{"compound": "Hf3N2O3", "space_group": "Cmcm", "system": "uniaxially strained by +2.25% along [001]", "method": "PBE", "hole effective mass (harmonic mean over directions) [mₑ]": 0.925, "ΔE vs. the undeformed cell [meV atom⁻¹]": 5.298, "uniaxial stress (tension positive) [GPa]": 5.425}
{"compound": "In2GaAlO6", "space_group": "R3", "system": "+2% uniaxial strain along [0001]", "method": "PBEsol", "hole effective mass (harmonic mean over directions) [mₑ]": 1.592, "ΔE vs. the undeformed cell [meV atom⁻¹]": 2.486, "uniaxial stress (tension positive) [GPa]": 4.106}
{"compound": "AlGa5N6", "space_group": "Cm", "system": "(100)-plane biaxial strain: +1.5%", "method": "RPBE", "hole effective mass (harmonic mean over directions) [mₑ]": 0.434, "ΔE vs. the undeformed cell [meV atom⁻¹]": 5.555, "mean in-plane stress σ_∥ (positive = tensile) [GPa]": 4.896}
{"compound": "GeSi2", "space_group": "Cm", "method": "PBE", "hole effective mass (harmonic mean over directions) [mₑ]": 0.249}
{"compound": "ZrGeSi2O8", "space_group": "C2/m", "system": "(001)-plane biaxial strain: +1.6%", "method": "PBE", "hole effective mass (harmonic mean over directions) [mₑ]": 1.575}
{"compound": "PbBr2 (lead dibromide)", "system": "nanosheet", "method": "LDA", "remark": "doubtful", "hole effective mass (harmonic mean over directions) [mₑ]": 1.414}
{"compound": "Zr2SrCaO6", "space_group": "P4/mmm", "method": "SCAN", "remark": "doubtful", "hole effective mass (harmonic mean over directions) [mₑ]": 1.285}
{"compound": "InGa3P4", "space_group": "Cm", "system": "+3.6% biaxial strain in the (100) plane", "method": "GLLB-SC", "hole effective mass (harmonic mean over directions) [mₑ]": 0.267}
{"compound": "HgTiO3 (mercury titanate)", "space_group": "Imma", "method": "LDA", "hole effective mass (harmonic mean over directions) [mₑ]": 2.069}
{"compound": "Ga7InS8", "space_group": "P3m1", "method": "PBE+D3(BJ)", "hole effective mass (harmonic mean over directions) [mₑ]": 0.392}
{"compound": "In2ClI", "space_group": "Amm2", "system": "(001)-plane biaxial strain: +3.6%", "method": "LDA", "hole effective mass (harmonic mean over directions) [mₑ]": 0.267, "ΔE vs. the undeformed cell [meV atom⁻¹]": 9.906, "mean in-plane stress σ_∥ (positive = tensile) [GPa]": 1.380}
{"compound": "BiKO2", "space_group": "R-3m", "system": "at 2.5 GPa", "method": "r²SCAN+D3(BJ)", "remark": "doubtful", "hole effective mass (harmonic mean over directions) [mₑ]": 2.037}
{"compound": "cubic BaTiO3", "space_group": "Pm-3m", "system": "+2% uniaxial strain along [001]", "method": "PBEsol+U", "remark": "doubtful", "hole effective mass (harmonic mean over directions) [mₑ]": 1.074}
{"compound": "SnSiO4", "space_group": "C2", "method": "PBEsol", "remark": "doubtful", "hole effective mass (harmonic mean over directions) [mₑ]": 6.438}
{"compound": "HfSn2S6", "space_group": "P-3m1", "system": "(0001)-plane biaxial strain: -1%", "method": "r²SCAN+D3(BJ)", "hole effective mass (harmonic mean over directions) [mₑ]": 0.406, "ΔE vs. the undeformed cell [meV atom⁻¹]": 2.605, "mean in-plane stress σ_∥ (positive = tensile) [GPa]": -1.786}
{"compound": "VTaLiNaO6", "space_group": "R3", "system": "ε_biax = +2.4% in the (11-20) plane, all other strains zero", "method": "LDA", "hole effective mass (harmonic mean over directions) [mₑ]": 2.430, "ΔE vs. the undeformed cell [meV atom⁻¹]": 10.19, "mean in-plane stress σ_∥ (positive = tensile) [GPa]": 6.674}